At the PBEsol+DMFT level, TiNbN (P4/nmm, #129) shows a largest local d moment surviving at long times in the paramagnet of 0.099 μ_B, a largest unscreened (instantaneous) d-shell local moment of 1.734 μ_B and a m*/m_band of 1.137.
According to PBEsol, TaNi2P2 (P-3m1, #164) has a formation energy per atom of -0.71 eV/atom.
According to r2SCAN+rVV10, Hf6Nb2CrIn3 (Cmmm, #65) has an average volume per atom of 20.0 Å^3/atom.
At the HSE06 level, ordered Si0.125Ge0.875 (P-4m2, #115) (ε_[110] = -3%, uniaxial) shows a cell length a of 3.957 Å, a c of 11.37 Å, a calculated density of 5.008 g/cm3, an average nearest-neighbor distance ⟨d_NN⟩ of 2.431 Å, a minimum first-shell distance around Ge of 2.409 Å and a longest center-to-vertex distance in the Ge coordination polyhedron of 2.447 Å.